DFT results

Compound	Symmetry	Functional	Remark	Formation enthalpy [eV/atom]
TaPt5	Cmmm	r2SCAN+SOC	doubtful: it includes the strain energy of another functional's geometry	-0.54
MgSc3In	Cmcm	PET-OMat-S (machine-learned potential)	-	-0.23
ZrInSn2	P4/mmm	r2SCAN	-	-0.23
GaGe2Sb	I-42d	HSE06	doubtful: it includes the strain energy of another functional's geometry	-0.01
Cu4Hg2Si2Te7S	P1	PET-MAD-S 1.6+D3(BJ) (machine-learned potential)	-	-0.16
Nb5Ru	P4/mmm	PBEsol	-	-0.13
Zr2Au2In	P4_2/mnm	r2SCAN+rVV10	-	-0.62
Li4Ta7Nb5O32	P1	r2SCAN	-	-2.97